Calculated properties

GePtRh (space group F-43m, #216)
functional: RPA@r²SCAN
energy of formation: -0.4 eV/atom

MgTe3Zn2 (space group Cmc21, #36)
functional: r2SCAN
lowest optical phonon at the zone centre (negative if imaginary): 42.06 cm⁻¹
mean electronic relative permittivity: 6.611
long-wavelength refractive index (mean over directions): 2.571

AsPdSb (space group Pmn21, #31)
functional: PBEsol
remark: without LO-TO splitting
top optical phonon: 230 cm-1

CdO8S2Sr (space group R-3, #148), using the SrMgS2O8 cell parameters
functional: RS-DDH
theoretical band gap: 8.5 eV

NiAs-type CrS (space group P63/mmc), on the lattice of NbS
functional: r²SCAN+SOC
density of states within about 0.2 eV of the Fermi level: 0.538 states/eV per atom
largest spin moment on one atom: 3.610 μB
largest orbital moment on one atom, in size: 0.014 μB
experiment: unstrained CrS (monoclinic, C2/c): ordered moment = 3.4 μB (for Cr, neutron diffraction)

HgSe4TeZn4 (space group Imm2, #44)
functional: Stillinger-Weber (force field)
bulk modulus: 67 GPa

C3OZr4 (space group Pm-3m, #221)
functional: MACE-MPA-0 (machine-learned potential)
bulk modulus: 261 GPa

K2CdF6 (space group Fm-3m)
functional: MGGAC
remark: doubtful: a missing or small moment may come from starting with too little spin, or none
density of states within about 0.2 eV of the Fermi level: 0.880 states/eV per atom

Cu2GaO4Sc (space group P-3m1, #164), (1,1) superlattice
functional: LDA+U
mean electron mass: 0.44 m_e

MnPt2Ta (space group Fmmm, #69)
functional: HSEsol
net moment: 0.9 μB/atom

Br6Cs2MgSr (space group Fm-3m, #225)
functional: r²SCAN+rVV10
remark: doubtful
hole mass (harmonic mean over directions): 1.330 m_e

Cd4Hg2S3SeTe2 (space group Cm, #8)
functional: PBEsol
energy of formation: -0.4 eV/atom